| crystal | system | functional | O–Hf bond length to the surface before the recoil [Å] | average intra-group O-H bond length before the kick [Å] | summed Bader atomic charges of the moiety before the momentum kick [e] | net Bader charge of the kicked oxygen atom prior to recoil [e] | mean partial charge from Bader analysis on the hafnium attached to it before momentum transfer [e] |
|---|---|---|---|---|---|---|---|
| HfO2(-111) in its monoclinic phase, terminated by 2.3 terminal and 2.3 bridging OH per square nanometre, with HCl then added at 0.8 per square nanometre | recoil ejection of H2O from the surface, T = 0 K, supercell area 1.31 nm², outward normal recoil of the whole H2O species, with its O atom 0.59 Å deeper than the topmost atom and 1 O–Hf bond to the surface | r²SCAN | 2.25 | 0.99 | 0.03 | -1.34 | 2.66 |